Calculated properties

CdMg5Se6 in P3m1, no. 156 by hybrid DFT (HSE06) -> computed E_gap 2.72 eV
VAu2 in P6/mmm, no. 191 by OFR2 (remark: not the ground state; doubtful) -> enthalpy of formation 0.10 eV per atom
Nb3WS6 in R3 by PET-OMAD-S (machine-learned potential) -> volume per atom 17.1 Å³/atom
SrAl6 in P4/mmm by PET-OMat-S (machine-learned potential) -> volume per atom 22.1 Å³/atom
SnBiTe3 in P-31m by HSE06+D3(BJ) -> computed E_gap 0.46 eV
CdPb5O6, sheet, in the CdSn5O6 lattice by DFT (r2SCAN) (remark: doubtful) -> conduction band minimum below the vacuum level 2.43 eV
alpha-beryllium iodide by rev-vdW-DF2 (remark: doubtful) -> harmonic mean of the directional hole effective masses 0.710 m₀
Y4In3GaO12 in P-1 by GW (G₀W₀@r²SCAN) -> computed E_gap 4.65 eV